{"compound": "Rh deposition on an Rh(111) substrate by thermal ALD with sequential exposures to RhH(CO)4 and then CH3CH2OH", "system": "doses: 10 Pa for 2 s then 100 Pa for 10 s, with 5 s purges", "method": "a mean-field microkinetic model on RPBE//rev-vdW-DF2 (worse than guessing on published processes)", "remark": "this model missed its lab check; the model has no sink for the precursor's carbon, so any that stays limits growth; unlimited, CVD-like growth from an endless supply of gas, with solid C favoured", "net Rh growth per cycle at 100 °C [atoms/nm²]": 3200, "net Rh growth per cycle at 200 °C [atoms/nm²]": 160000, "net Rh growth per cycle at 300 °C [atoms/nm²]": 150000, "net Rh growth per cycle at 400 °C [atoms/nm²]": 140000}
{"compound": "the gas-phase dissociation SnH2(OMe)2 → SnH2(OMe) + OCH3", "method": "B2GP-PLYP-D3(BJ)//ωB97X-D3(BJ)", "remark": "not checked against measurements", "BDE(0 K) [eV]": 3.37}
{"compound": "low-density amorphous InGaZnO4 (5.24 g/cm³)", "system": "In atom (bonded to 5 O; 3.37 Å from the defect) at an O vacancy holding two H (charge +2; as one H on metal and a hydroxyl; the missing O was bonded to 2 In and 2 Zn; nearest metals In at 2.0 Å, In at 2.2 Å, Zn at 2.2 Å, Zn at 2.3 Å and Ga at 3.4 Å)", "method": "HSE06 on r2SCAN geometries", "remark": "such values missed their lab check, which had only other elements; a learned potential made the glass", "¹¹⁵In NQCC (C_Q) [MHz]": -243}
{"compound": "isolated neutral Ti–Ag atom pair", "system": "lowest state found, head-on (180° c.m. scattering), c.m. energies", "method": "scalar-relativistic r2SCAN", "remark": "not checked against measurements", "r_min(E = 1000 eV) [Å]": 0.599, "r_min(E = 3000 eV) [Å]": 0.4125}
{"compound": "zinc-blende AlAs", "space_group": "F-43m", "system": "Sb on Al's site", "method": "DFT (r2SCAN)", "shortest Sb–As bond length, q = 0 [Å]": 2.68, "off-center displacement of Sb (charge state 0) [Å]": 0.52}
{"compound": "fluorinated monoclinic HfO2(-111) surface at a F coverage of 18.3 nm⁻²", "system": "reaction Hf* + F* + CH3OH(g) → Hf(OCH3)* + HF(g) at a top Hf atom (originally bonded to already come out onto the surface, 6.3 Å from its site, and has 6 F), after surface restructuring, in a cell of 1.31 nm²", "method": "r2SCAN+rVV10", "remark": "not checked against measurements; includes a rearrangement of the surface; the surface has many rebuilt forms, and lower ones may exist; the surface is metastable, as it has a lower form", "energy change on ligand uptake [eV]": 0.01}
{"compound": "aqueous cleavage of the Si-O bond of Si(OPO(OH)2)(OSiH3)2-OSiH3 (a cluster model of SiO2) by water", "system": "3 additional explicit water molecules, pure water, associative mechanism", "method": "ωB97M-V/C-PCM//B3LYP-D4", "remark": "this method missed its lab check; in ωB97M-V/SMD it lies below a neighboring minimum, so is no barrier from that side", "Gibbs energy ΔG of transition state 3 (hydrogen transfer step) with respect to infinitely separated reactants at 25 °C [kJ mol⁻¹]": 43.0}
{"compound": "rutile-phase TiO2 containing 1 Al in place of Ti and 1 Cl in place of O per 8 formula units", "system": "lowest-energy configuration found, relaxed to zero stress, space group Cm, parent rutile axes with a ≤ b", "method": "DFT-PBEsol", "remark": "not checked against measurements; undoped rutile TiO2 comes out much too soft; includes local shifts around the defects", "average polar displacement of Ti along a [Å]": 0.091, "average polar displacement of Ti along b [Å]": 0.091, "average Ti polar off-centering along c [Å]": 0.056}
{"compound": "parallel bilayer of HfSe2 in AbC CaB stacking", "system": "stacking notation starts at the bottom, capitals mark anions", "method": "r2SCAN+rVV10", "remark": "not checked against measurements", "ΔE_stack vs. AbC AbC [meV per unit cell]": 81.68, "perpendicular distance between facing atomic planes of neighbouring layers [Å]": 3.737}
{"compound": "hexagonal close-packed titanium", "system": "vacancy-mediated Sn diffusion on the Ti sublattice, path: the lowest for long-range travel within one plane", "method": "DFT (r2SCAN)", "remark": "a rival form or path lies close; the same calculation in PBEsol missed its lab check", "pressure derivative of the migration barrier, dE_m/dP [Å^3]": -0.5, "dE_m/dε for in-plane biaxial strain, (001) plane (ε > 0 in tension) [meV/%]": 3, "lower limit over orientations of the slope of hopping barrier versus tensile strain, uniaxial loading along [100] [meV/%]": -39, "highest change in migration barrier per unit tensile strain over all orientations, uniaxial stress along [100] [meV/%]": 78}
{"compound": "wurtzite Al0.83Sc0.17N with 4.17% Lu on the cation sublattice", "system": "zero stress, one Al38Sc8Lu2N48 special quasirandom structure (SQS)", "method": "r2SCAN+rVV10", "open-circuit LA velocity along c, v_L^D [km/s]": 9.17}
{"compound": "gallium arsenide", "system": "vanadium substitutional on Ga, net magnetization 2 μB (q = 0), 3 μB (q = -1)", "method": "hybrid DFT (HSE06)", "acceptor level (-/0) above E_v [eV]": 1.18, "acceptor level (-/0) below E_c [eV]": 0.18}
{"compound": "reaction Ru(CH3)Cp(CO)2(g) + 16 O3(g) → Ru(s) + 6 CO2(g) + 2 CO(g) + 16 O2(g) + 4 H2O(g)", "method": "ωB97M(2) with measured sublimation enthalpies", "remark": "the same calculation in ωB97M-V missed its lab check", "reaction enthalpy at 298 K [eV]": -63.37}
{"compound": "initially bare Al(111), after adsorbing 7.3 S per nm²", "system": "0.83 nm² cell", "method": "r2SCAN+rVV10", "remark": "a rebuilt layer, which a real surface needn't reach; this method missed its lab check on level shifts", "E_vac − E_F [eV]": 4.92, "shift in work function (ΔΦ) caused by the surface modification [eV]": 0.73}
{"compound": "Σ5 (001) coincidence-site-lattice twist boundary decorated with hydrogen in body-centred cubic molybdenum", "system": "interstitial segregant, 2.01 atoms/nm² of boundary", "method": "DFT (r2SCAN)", "shortest H–Mo interatomic distance [Å]": 2.05, "Bader charge of the H solute [e]": -0.46, "grain boundary expansion relative to the clean boundary, measured along the boundary normal [Å]": 0.03}
{"compound": "Ni(NH2)⁻ + Br dissociation channel of electron attachment to an isolated NiBr(NH2) molecule", "method": "PBE0-D3(BJ)//ωB97X-D3(BJ)", "remark": "not checked against measurements; a ground state's spin is unsure", "thermochemical onset at 0 K [eV]": 2.95}